First-principles data

bare Cu(111), trichloro(cyclopentadienyl)hafnium adsorbed on a full inhibitor layer of acetylacetone (enol) (bound by Hacac → C5H7O2* + ½ H2; 2.7 per nm²), less one molecule per cell,, 1.48 nm² cell by r2SCAN+rVV10 (remark: not checked against measurements; the inhibitors move aside, over an unknown barrier) => molecular adsorption energy (negative if bound) -1.12 eV
bare Mo(110), diethyl disulfide adsorbed, 1.12 nm² cell by rev-vdW-DF2//r2SCAN+rVV10 (remark: this method missed its lab check on desorption) => molecular adsorption energy (negative if bound) -2.19 eV
non-crystalline Si3N4 with 4.3 surface NH2 and 4.3 surface NH per square nanometer, tetrakis(ethylmethylamido)hafnium adsorbed on a full inhibitor layer of acetylacetone (enol) (bound by Hacac + NH2* → C5H7O2* + NH3; 3.4 per nm²), 1.16 nm² of surface per supercell by optB88-vdW//r2SCAN+rVV10 (remark: not checked against measurements; one patch of a glass that a learned potential made; the slab has a lower form) => molecular adsorption energy (negative if bound) -1.11 eV
methylated amorphous SiO2 (a model of SiOCH), with 2.8 Si-CH3 and 1.4 OH per nm², isopropanol adsorbed, 1.45 nm² cell by optB88-vdW//r2SCAN+rVV10 (remark: not checked against measurements; one patch of a glass that a learned potential made; the slab may have a lower form) => molecular adsorption energy (negative if bound) -0.96 eV
bare TiN(100), (1-ethyl-1,4-cyclohexadiene)(ethylbenzene)ruthenium adsorbed on a full inhibitor layer of ethanol (bound by EtOH → C2H5O* + ½ H2; 6.7 per nm²), less one molecule per cell,, 1.78 nm² cell by optB88-vdW//r2SCAN+rVV10 (remark: not checked against measurements; its electronic state is in doubt) => molecular adsorption energy (negative if bound) -0.97 eV
amorphous TiO2 with 4.1×10¹⁴ OH/cm², tetrakis(dimethylamido)hafnium adsorbed on a full inhibitor layer of bis(dimethylamino)dimethylsilane (bound by SiMe2(NMe2)2 + H* → SiC4H12N* + C2H7N; 2.0 per nm²), 1.46 nm² of surface per supercell by HSE06-D3(BJ)//r2SCAN+rVV10 (remark: not checked against measurements; one patch of a glass that a learned potential made) => molecular adsorption energy (negative if bound) -1.01 eV
amorphous Al2O3 with 7.2×10¹⁴ OH/cm², tetrakis(dimethylamido)hafnium adsorbed on a full inhibitor layer of bis(dimethylamino)dimethylsilane (bound by SiMe2(NMe2)2 + H* → SiC4H12N* + C2H7N; 1.8 per nm²), 1.11 nm² of surface per supercell by HSE06-D3(BJ)//r2SCAN+rVV10 (remark: not checked against measurements; one patch of a glass that a learned potential made; the slab has a lower form) => molecular adsorption energy (negative if bound) -0.68 eV
m-ZrO2(-111) hydroxylated with 4.5 bridging OH nm⁻², tricarbonyl(trimethylenemethane)ruthenium adsorbed on a full inhibitor layer of butylphosphonic acid (bound by BuPO3H2 + OH* → PC4H10O3* + H2O; 4.5 per nm²), 1.33 nm² of surface per supercell by HSE06-D3(BJ)//r2SCAN+rVV10 (remark: not checked against measurements; the reference layer relaxed to a lower form) => molecular adsorption energy (negative if bound) -0.59 eV
bare Ru(0001), methoxo(methyl)bis(methylcyclopentadienyl)hafnium adsorbed on a full inhibitor layer of ethanol (bound by EtOH → C2H5O* + ½ H2; 5.7 per nm²), less one molecule per cell,, 1.57 nm² cell by optB88-vdW//r2SCAN+rVV10 (remark: not checked against measurements) => molecular adsorption energy (negative if bound) -0.85 eV
clean (110) facet of W, (cyclopentadienyl)tris(dimethylamido)hafnium adsorbed on a full inhibitor layer of butanoic acid (bound by nPrCOOH → C4H7O* + O* + ½ H2; 4.0 per nm²), less one molecule per cell,, 1.48 nm² of surface per supercell by r2SCAN+rVV10 (remark: not checked against measurements) => molecular adsorption energy (negative if bound) -1.78 eV
NiSi(010) (bare, space group Pnma, shortest axis b), MoOCl4 adsorbed, 1.13 nm² of surface per supercell by r2SCAN+rVV10 (remark: not checked against measurements; the slab has a lower form) => molecular adsorption energy (negative if bound) -4.64 eV
amorphous HfO2 with 6.7×10¹⁴ OH/cm², (cyclopentadienyl)tris(dimethylamido)hafnium adsorbed on a full inhibitor layer of trichloro(propyl)silane (bound by Si(nPr)Cl3 + H* → SiC3H7Cl2* + HCl; 2.5 per nm²), 1.19 nm² of surface per supercell by rev-vdW-DF2//r2SCAN+rVV10 (remark: not checked against measurements; one patch of a glass that a learned potential made) => molecular adsorption energy (negative if bound) -0.73 eV